First-principles data

Compound, System, Theory, Remark, Result
otherwise H-covered Si(111), "reaction SiH4(g) → SiH3* + H* (dissociative adsorption) at two neighbouring top atoms (bare Si and bare Si), 1.15 nm² cell", rev-vdW-DF2//r2SCAN+rVV10, not checked against measurements, reactant adsorption energy (negative if bound) -0.24 eV; ΔE_rxn from the separated reactants to the product -2.51 eV
"Si0.5Ge0.5(100)-(2×1), with one H on each dimer atom", "etch step (*Si)2(*SiH)GeF + HF(g) → (*Si)(*SiH)GeF2 + *SiH (HF breaking the Ge-Si back bond), at a site where one Ge atom starts bonded to F at 1.76, Si at 2.40, Si at 2.41, Si at 2.45 Å, 1.22 nm² cell", rev-vdW-DF2//r2SCAN+rVV10, not checked against measurements; one random arrangement of the alloy, reactant adsorption energy before reaction (negative means binding) -0.51 eV; ΔE from the separated reactants to the product -0.06 eV
a-SiO2 (4.1 OH/nm²), "etch step (*O)2SiF2 + CH3F(g) → (*O)SiF3 + *OCH3 (CH3F breaking the Si-O back bond; once the site has reacted with 1 HF), Si site, starting coordination 2 F (1.57, 1.58 Å) + 2 O (1.60, 1.61 Å), rupture of the 1.61 Å bond, lateral cell area 1.45 nm²", rev-vdW-DF2//r2SCAN+rVV10, "not checked against measurements; one patch of a glass that a learned potential made; one site of one small amorphous model; the surface is metastable, as it has a lower form", E_ads of the reactant (negative if bound) -0.35 eV; reaction energy ΔEr (product relative to isolated reactants) -0.45 eV; reaction energy from separated reactants to product at the most favorable site found -0.61 eV